First-principles data

non-crystalline In–Ga–Zn oxide with [In]:[Ga]:[Zn] = 2:1:1, Ga atom (bonded to 4 O at 1.82 to 1.87 Å), pristine, quenched model 5 | LAK on r2SCAN geometries (remark: such values missed their lab check; a learned potential made the glass) | nuclear quadrupole coupling constant C_Q of ⁷¹Ga: -6.3 MHz
Gd-substituted wurtzite GaN (16.7% cation-site substitution), (0001) film, 0% biaxial strain, one Ga40Gd8N48 SQS | r2SCAN+rVV10 | mean BEC of Ga perpendicular to c: 2.68 e | mean BEC of Ga along c: 2.78 e | mean BEC of Gd perpendicular to c: 3.21 e | mean BEC of Gd along c: 3.50 e | mean BEC of N perpendicular to c: -2.77 e | mean BEC of N along c: -2.90 e
InGaZnO4 (IGZO) (P2/m), Mn substitutional on Ga, ordered cations, spin moment of 4 μB in the 0 charge state and 5 μB in the -1 charge state | r2SCAN (remark: one charge would lose its carrier to a band; such energies were too low in their lab check) | E_opt (vertical), electron photoionization to the conduction band from charge -1: 0.70 eV | vertical emission energy for recombination of a valence band hole with the defect in charge state -1: 1.09 eV
e + SiH2FI → F + SiH2I+ + 2e (dissociative ionization, gas phase) | r2SCAN-D4//ωB97X-D3(BJ) (remark: not checked against measurements) | thermochemical threshold at 0 K: 14.03 eV
a free-standing (001) film of 6 cation layers cut from polar orthorhombic (Pca21) HfO2, polar axis c, 1×2 cell, with 2 × (OH⁻ added on the positive face and H⁺ added on the negative face), doped with 1 N for O and 1 F for O per 52 Å² cell, dopants in the outermost cation layer at the polarization's negative face | r2SCAN on r2SCAN+rVV10 geometries (remark: not checked against measurements; sensitive to the arrangement of H) | change in vacuum-level offset upon doping (positive-polarization face minus negative-polarization face): -0.92 eV
As_Se point defect in suspended monolayer 1T-ZrSe2 | r2SCAN+rVV10 + SOC (remark: such values missed their lab check) | trap level Et − Ev (+/-): -0.10 eV | trap depth Ec − Et (+/-): 0.79 eV | charge-state transition energy E(+1/-1) on the absolute vacuum scale: -5.94 eV
hydrogenated a-C containing 36 atom % H (C96H54 supercell), one H2 molecule, site of lowest insertion energy in one supercell, nearest atom of the unperturbed glass 2.41 Å from its center, tightest contact H–H 2.23 Å | PBE0-D3(BJ) on r2SCAN+rVV10 geometries (remark: not checked against measurements; the glass is a bond-switching model) | ΔE_sol (free gas → dissolved state, negative if exothermic): -0.12 eV
initially bare NiSi(010) surface (Pnma, shortest axis b) at an adsorbed H coverage of 0.9 nm⁻², cell area 1.13 nm² | r2SCAN+rVV10 (remark: the starting surface has a lower form) | number of back bonds broken in the simulation cell: 0.0
Zr + Lu system (two neutral atoms in free space), lowest electronic state found, unrestricted calculation | scalar-relativistic r2SCAN | ⟨S²⟩ value at R = 0.8 Å: 0.75 | ⟨S²⟩ value at R = 0.9 Å: 3.76 | ⟨S²⟩ value at R = 1 Å: 0.76 | ⟨S²⟩ value at R = 1.1 Å: 0.76 | ⟨S²⟩ value at R = 1.2 Å: 3.76 | ⟨S²⟩ value at R = 1.3 Å: 3.76
C in place of one Al atom 2.2 Å below the Al/Rh-terminated RhAl(110) surface, C relaxes off the site | rev-vdW-DF2 (remark: this method missed its lab check on pure metals; run without spin, though it may be magnetic) | formation energy of substitutional C at the Al site with respect to CH4(g) − 2 H2(g) and Al(s): 5.35 eV | solute segregation energy (zero at the corresponding site 4.3 Å deep, negative where this site is more stable): -0.92 eV
HfZrO4 (HZO) (P-1), Mg substitutional on Hf, atomically ordered alloy | DD-RSH-CAM (remark: this charge state isn't settled) | dNN(Mg–O) at q = -2: 2.04 Å | off-centre displacement of the Mg atom at charge -2: 0.09 Å
clean Ru(0001), N atom (bonded to 2 C and Ti) of intact adsorbed Ti(NMe2)4, coverage 0.99 × 10¹⁴ cm⁻² | r2SCAN on r2SCAN+rVV10 geometries | ground-state QTAIM charge of N: -1.22 e
Rh (Fm-3m), H migration by the interstitial mechanism, no tunneling, under 1 bar of H2, as if the solution stayed dilute and no compound formed | r2SCAN + harmonic transition-state theory (remark: this method missed its lab check on activation energies) | common logarithm of the permeability coefficient in atoms per metre per second at 100 °C: 10.2 | common logarithm of the permeability coefficient in atoms per metre per second at 400 °C: 14.3 | common logarithm of the permeability coefficient in atoms per metre per second at 800 °C: 16.2
bare Ir(111), B atom (in C2H6B; bonded to 2 C, and to 3 Ir of the surface) of reacted BMe3 (split into C2H6B (on Ir) and CH3 (on Ir)), coverage 0.98 per nm² | RPBE ΔSCF on r2SCAN+rVV10 geometries (remark: its lab check passed, but had no case like this; other products may be lower) | B 1s core-level binding energy (CLBE, Fermi-level reference, aligned to one measured peak): 188.75 eV
annealed fcc Cu(111) surface with 4.5 randomly deposited O atoms per nm², average of 2 samples, 89 Å² surface supercell | r2SCAN + Boltzmann transport (remark: this method missed its lab check) | degree of diffuse electron scattering, 1 - p (0 when purely specular): 0.753 | excess resistivity × film thickness per surface, thick-film limit: 8.78 μΩ cm nm
SiF3CH3 adsorbate on Mo3Si(110), Si-terminated | optB88-vdW//rev-vdW-DF2 (remark: the same calculation in rev-vdW-DF2 missed its lab check) | adsorption energy (negative values indicate binding): -0.41 eV | formation energy relative to CH4(g), SiH4(g), HF(g) and H2(g): -4.43 eV